formula	system	method	remark	highest H vibrational frequency in the harmonic approximation [1/cm]	Bader charge of the hydrogen atom [e]
H interstitial in an amorphous In-Ga mixed oxide (In:Ga = 3:1 by moles of metal)	-1 charge state, H–In bond lengths 1.77 Å and 2.18 Å, shortest H···O distance 2.21 Å	r²SCAN	a learned potential made the glass; this method's wavenumbers just missed their lab check	1711	-0.42
interstitial H in amorphous InGaZnO4 (cooled at 270 K/ps)	charge -1, with H bonded to In at 1.72 Å, and 2.83 Å from the nearest O	r²SCAN	a learned potential made the glass; this method's wavenumbers just missed their lab check	1777	-0.33
H interstitial in an amorphous In-Ga mixed oxide (In:Ga = 1:5 by moles of metal)	q = -1, d(H–Ga) = 1.54 Å, d_min(H···O) = 2.47 Å	r²SCAN	a learned potential made the glass; this method's wavenumbers just missed their lab check	2005	-0.38
interstitial H in amorphous Ga2O3	charge -1, with H bonded to Ga at 1.57 Å, Ga at 1.85 Å, and 2.28 Å from the nearest O	r²SCAN	a learned potential made the glass; this method's wavenumbers just missed their lab check	1943	-0.44
one H atom captured in an O vacancy in a-InGaZnO_x (In:Ga:Zn = 2:1:1)	-1 charge state, H–In bond lengths 1.77 Å and 2.30 Å, shortest H···O distance 2.49 Å	r²SCAN	a learned potential made the glass; this method's wavenumbers just missed their lab check	1546	-0.42
single H trapped at an O vacancy in amorphous Ga–Zn–O with an Ga:Zn cation ratio of 2:1	H attached to both Ga (1.60 Å) and Zn (1.91 Å), 2.66 Å from the closest O, charge state q = +1	r²SCAN	a learned potential made the glass; this method's wavenumbers just missed their lab check	1757	-0.44
interstitial H in amorphous In-Ga-Zn oxide (In:Ga:Zn = 3:1:1)	charge -1, with H bonded to In at 1.82 Å, In at 2.17 Å, and 2.62 Å from the nearest O	r²SCAN	a learned potential made the glass; this method's wavenumbers just missed their lab check	1486	-0.45
an O vacancy holding one H in amorphous In-Ga-Zn oxide (In:Ga:Zn = 2:1:2)	charge +1, with H bonded to Ga at 1.66 Å, Zn at 1.72 Å, and 2.72 Å from the nearest O	r²SCAN	a learned potential made the glass; this method's wavenumbers just missed their lab check	1680	-0.46